Computed values

We ran HISS on a Si dangling bond (backed by three O) with added F near the interface of SiO2 on Si(001) (model 3) (3.6 Å into the a-SiO2 from interface 2) (remark: one site in one model; shallow levels aren't counted; a lower structure may be missing) and found that its q for all EF within the Si band gap is 0.00 e.